DFT results

DFT (LDA) gives NbHfSr2O6 [P4/mmm, No. 123] a density of states within about 0.2 eV of the Fermi level of 0.233 states/eV per atom.
DFT-r2SCAN predicts that Zn7STe6 [R-3m, No. 166] has a density of 6.630 g/cm³, a mean distance to the nearest neighbour of 2.799 Å, a lattice constant a of 3.969 Å, a lattice constant c of 69.13 Å and a mean distance from the Zn site to its 6 nearest neighbours of 2.823 Å.